DFT results

At the r²SCAN+rVV10 level, the etch step (*O)SiF3 + H2O(g) → *OH + SiF3(OH)(g) (H2O breaking the last Si-O back bond; once the site has reacted with 2 HF) on amorphous SiO2 with 4.1 OH per nm² (at a site where one Si atom starts bonded to F at 1.56, F at 1.57, F at 1.57, O at 1.60 Å, 1.45 nm² cell) (remark: one patch of a glass that a learned potential made; one site of one small amorphous model; the surface is metastable, as it has a lower form) shows a bond distance of the new O–H bond in the final state of 0.97 Å.